Computed values

## K2NbO3F in I4mm
HSE06 results
calculated electronic band gap: 3.1 eV

## PbAuAsO4 in P2/c
r2SCAN results
calculated electronic band gap: 1.5 eV

## KCaTiCl6 in C2/c
HSE06 results
calculated electronic band gap: 2.8 eV

## C14H18Cl2N2Pd in P-1
HSE06 results
calculated electronic band gap: 4.1 eV

## Ba5Zr2N6 in P-1
HSE06 results
calculated electronic band gap: 2.4 eV

## Ag4BiF7 in C2/m
HSE06 results
calculated electronic band gap: 2.5 eV

## CsSrCrO4 in P21/m
r²SCAN+U results
calculated electronic band gap: 0.5 eV

## K2LiGaAs2 in Cmce
HSE06 results
calculated electronic band gap: 1.6 eV

## Mg4CdS5 in I-4m2
GW (G0W0@r²SCAN) results
calculated electronic band gap: 4.4 eV

## RbYZnS3 in Cmcm
HSE06 results
calculated electronic band gap: 3.6 eV

## Cu2VTe3 in C2/m
r2SCAN results
calculated electronic band gap: 0.0 eV

## LiAg2RuF8 in P2/m
HSE06 results
calculated electronic band gap: 0.2 eV

## K2ZnSi2O6 in C2221
HSE06 results
calculated electronic band gap: 5.9 eV

## C5H8N6O in P-1
HSE06 results
calculated electronic band gap: 4.2 eV

## CaIn(PO4)2 in C2/m
r2SCAN results
calculated electronic band gap: 0.0 eV

## chopinite trimagnesium phosphate
r2SCAN results
calculated electronic band gap: 5.9 eV